DFT results

RPBE on r²SCAN geometries predicts that Mo migration by the interstitial mechanism in TiTaN2 [I41/amd] (an ordered alloy) (remark: not checked against measurements) has an activation energy for migration in the [100] direction of 1.03 eV, a migration energy for three-dimensional diffusion of 1.20 eV and a solution energy at the highest saddle point, relative to bulk Mo of 9.18 eV. r²SCAN+rVV10//PBE0-D3(BJ) predicts that the gas-phase reaction CH2CCO → CH2C + CO (remark: not checked against measurements) has an enthalpy of reaction at 298 K of 234.6 kJ/mol. r²SCAN+rVV10 predicts that HfCl4 adsorbed on hydroxylated monoclinic HfO₂(1̄11) surface with 2.3 terminal and 2.3 bridging OH groups per nm² (1.31 nm² cell) has a shortest adsorbate–surface Hf–O distance (Hf of the adsorbate, O of the surface) of 2.08 Å, a shortest adsorbate–surface Cl–Hf distance (Cl of the adsorbate, Hf of the surface) of 2.58 Å, a shortest adsorbate–surface Cl–H distance (Cl of the adsorbate, H of the surface) of 2.01 Å, a maximum Hf-Cl bond elongation upon adsorption of 11 % and a Bader charge of the adsorbate of -0.10 e. r2SCAN predicts that wurtzite GaN with B on 16.7% of the cation sites (stress-free, one quasi-random Ga40B8N48 cell) (remark: not checked against measurements) has an a-axis lattice constant of 3.076 Å and a cell length c of 5.052 Å. r²SCAN+rVV10//rev-vdW-DF2 predicts that MoH(cyclo[CCHCHCHCH])(CO)3 adsorbed on Mo(110) (remark: the same calculation in rev-vdW-DF2 missed its lab check; some starts fell apart, so it may be short-lived) has an E_form using solid Mo and CH₄, H₂O and H₂ gases as references of 7.64 eV. HSE06+D3(BJ) predicts that an O dangling bond (backed by two Hf) near the interface of amorphous HfO2 on monolayer WS2 (1.2 Å into the amorphous HfO2 from interface 1) (remark: one site in one model; one charge is only metastable; the glass itself may hold the carrier; this method missed its lab check) has a trap energy E_T − E_V for the 0/-1 transition, with respect to the a-HfO₂ valence band of 0.88 eV and a trap level (0/-1) below E_C of a-HfO₂ of 4.67 eV. LAK on r²SCAN geometries gives an O atom (bonded to 1 In and 2 Ga at 1.81 to 2.21 Å) in amorphous In-Ga-O with In:Ga = 1:2 (defect-free, quenched sample 2) (remark: such values missed their lab check; a learned potential made the glass; the sign means little, as η is near 1) a ¹⁷O quadrupolar coupling constant C_Q of -4.37 MHz. ωB97M-V//ωB97X-D3(BJ) gives gaseous F2 (name: fluorine) a fluorine 2p character of the attached electron's orbital in the greatly elongated anion of 99 % and a root-mean-square radius of the extra electron's orbital in the much stretched anion of 0.8 Å. rev-vdW-DF2 predicts that an ordered monolayer of the phosphonic acid C6H7O3P (R-PO(OH)2 → RPO3H* + ½ H2, R = phenyl) on clean Cu(111) (5.21 molecules per nm², 2 per cell) (remark: this kind of calculation missed its lab check; such changes were mostly too negative) has a Φ_coated − Φ_uncoated of -1.38 eV. r2SCAN gives an In atom (bonded to 5 O and 1 H; to 6 O without the defect; 2.02 Å from the defect) at an O vacancy holding two H (charge 0; as two H on metals; the missing O was bonded to 1 In and 2 Ga; nearest metals Ga at 1.9 Å, Ga at 2.0 Å, In at 2.2 Å, In at 3.5 Å and Ga at 3.7 Å) in amorphous In-Ga-O with In:Ga = 1:1 (remark: such values missed their lab check, which had only other elements; a learned potential made the glass) a quadrupole coupling constant C_Q of ¹¹⁵In of 210 MHz and an electric-field-gradient (EFG) asymmetry η of 0.53. RPBE//r²SCAN+rVV10 gives the etch step (*N)2(*NH)Si(NH2) + HF(g) + HF(g) → (*N)(*NH)SiF(NH2) + *NH + HF(g) (HF breaking the Si-N back bond (to *N), with a second HF as the proton's relay) on amorphous Si3N4 with 4.3 NH2 and 4.3 NH per nm² (at the Si that starts bonded to N at 1.71, N at 1.71, N at 1.81 and N at 1.85 Å, whose 1.81 Å bond breaks, 1.16 nm² cell) (remark: r2SCAN+rVV10 missed its lab check on barriers; a higher saddle may lie on the way; its edge-sharing tetrahedra may be unusually reactive; one patch of a glass that a learned potential made; one site of one small amorphous model; the surface is metastable, as it has a lower form) a saddle-point energy relative to the separated-reactant asymptote of 0.49 eV and a reverse barrier from the adsorbed products of 1.36 eV. HISS gives an O vacancy with added NH near the interface of amorphous Al₂O₃ on amorphous InGaZnO₄ (6.4 Å into the amorphous InGaZnO4 from interface 1) (remark: one site in one model; the defect moves or rebonds away from this site; a lower structure may be missing; the passivant doesn't stay bonded at the defect; includes a wider rearrangement of the stack; not checked against measurements) an energy cost of removing the bound NH as a free radical when ε_F lies at the valence band maximum (VBM) of amorphous InGaZnO₄ of 6.71 eV and a NH binding energy referenced to the isolated radical (Fermi level at the center of the amorphous InGaZnO₄ bandgap, positive if favorable) of 3.16 eV. HSE06 gives TaReSi [Ima2] (r2SCAN structure, axes c < a < b) a mean Fermi velocity v_F of 4.48 ×10⁵ m/s. RPBE on r²SCAN+rVV10 geometries predicts that one Mo atom on free-standing monolayer 1T-PtS2 with one S vacancy in the upper face (remark: not checked against measurements; a trap on the path costs more to leave; from below, a trap on the path costs more to leave; assumes that the spin changes freely; leaving the opening costs more) has an E_a for penetration of the sheet from above, from the landing site of 1.36 eV and a permeation barrier through the sheet from the lower side, relative to the adsorption site where the atom lands of 1.12 eV. RPBE//r²SCAN+rVV10 predicts that the reaction HI(g) → I(surface) + 1/2 H2(g) on I-adsorbed Al(111) (θ = 10.9 I/nm², initially adsorbate-free surface) (0.83 nm² cell) (remark: r2SCAN+rVV10 missed its lab check; a rebuilt layer, which a real surface needn't reach) has a mean differential reaction energy over the range from zero to this coverage of -0.66 eV. r2SCAN gives La2Te5 [Cmcm] (axes a < c < b) (remark: without dispersion, so weakly bound layers or chains may lie too far apart) a cell parameter a of 4.485 Å, a unit-cell edge length b of 45.900 Å and a cell length c of 4.485 Å.